Simulation summary

[HSE06] regular Ge-Ge bond with added 2 F near the interface of nitrided GeO2 on Ge(001), 1.1 Å into the Ge from interface 2 (remark: one site in one model; its rebonding leaves an atom further out short of a bond; includes a wider rearrangement of the stack; not checked against measurements): passivation energy gain relative to 2 free F atoms (positive = bound), for charge +1 both with and without the added atoms = 7.10 eV
[r2SCAN] near-interfacial V_O defect containing 2 added F atoms, a-HfO2 on a-SiO2, 5.5 Å into the amorphous HfO2 from interface 1 (remark: one site in one model; not checked against measurements): passivation energy gain relative to 2 free F atoms (positive = bound), for charge 0 both with and without the added atoms = 12.82 eV, passivation energy gain relative to 2 free F atoms (positive = bound), for the Fermi level at EC in a-HfO2 = 12.82 eV